bare (111)-oriented iridium surface, surface Ir atom (bonded to H and 9 Ir, and to C of the adsorbate; 0.2 Å above the adsorbate-free surface's top heavy atom) beside the adsorbed product of the step Me* → CH2* + H* (earlier: Me is adsorbed alone), θ = 0.98 nm⁻² | r²SCAN+rVV10 (remark: the product may have lower forms) | r(Ir-H): 1.74 Å | lower end of the Ir–Ir bond-length range: 2.67 Å | longest Ir–Ir bond: 2.83 Å | r(Ir_surf–C_ads): 2.08 Å